Within r2SCAN, a film with its surfaces parallel to the (001) planes of ZnSr (about 12 Å thick, with mercury in place of the outermost zinc) is found to have a work function φ of 2.81 eV.
Within r2SCAN, a (001)-oriented surface of AlZnTi$_{3}$ (Cmcm) (film thickness 7.8 Å) is found to have a work function φ of 3.89 eV.
The (100) surface of Pd5Au4Ag2 (P-1) (14.3 Å film) was studied in PBEsol, where its work function φ equals 5.13 eV.
Within BEEF-vdW, a film with its surfaces parallel to the (001) planes of Nb$_{8}$TaTi$_{2}$ (ca. 12 Å thick, in the ordered crystal's own setting) is found to have a work function φ of 3.88 eV.
Within BEEF-vdW, a (110)-oriented surface of RhMo$_{2}$Ti$_{2}$ (I4/mmm) (film thickness 8.8 Å) is found to have a work function φ of 4.52 eV.
Within r2SCAN, a (110)-oriented surface of W$_{8}$Nb$_{2}$Ta (C2/m) (film thickness 9.3 Å) is found to have a work function φ of 3.89 eV.
Within PBEsol, a (110)-oriented surface of Mo$_{13}$W$_{2}$ (P$\bar{1}$) (film thickness 8.4 Å) (remark: doubtful: a label or description may not fit the structure that was computed) is found to have a work function φ of 3.83 eV.
A (100)-oriented surface of RhTi$_{2}$Si$_{2}$ (P4/mbm) (film thickness 6.1 Å) was studied in r²SCAN+SOC, where its work function φ equals 4.18 eV.
A (110)-oriented surface of NbTa$_{2}$ZrN$_{4}$ (P4mm) (film thickness 8.8 Å) was studied in HSE06, where its work function φ equals 2.54 eV.
The (010) surface of Au4CuGa (Cmmm) (21.7 Å film) was studied in PBEsol, where its work function φ equals 4.97 eV.
The (110) surface of Sc4Te4Se (C2/m) (11.3 Å film) was studied in PBEsol, where its work function φ equals 3.78 eV.
A (101)-oriented surface of Cu$_{3}$Ag (P4/nmm) (film thickness 8.0 Å) was studied in PBEsol, where its work function φ equals 4.52 eV.
Within r²SCAN+SOC, a (100)-oriented surface of Ga$_{2}$PdLaSi (Imm2) (film thickness 4.2 Å) is found to have a work function φ of 3.90 eV.
A film with its surfaces parallel to the (001) planes of SnLa (about 13 Å thick, with europium in place of the outermost lanthanum) was studied in r2SCAN, where its work function φ equals 3.17 eV.
A (110)-oriented surface of ordered PdIn$_{0.5}$Al$_{0.5}$ (P4/mmm) (film thickness 4.3 Å) was studied in r2SCAN (remark: doubtful), where its work function φ equals 4.62 eV.
Within HSE06, a (110)-oriented surface of CuPdYLa (F$\bar{4}$3m) (film thickness 5.0 Å) is found to have a work function φ of 2.63 eV.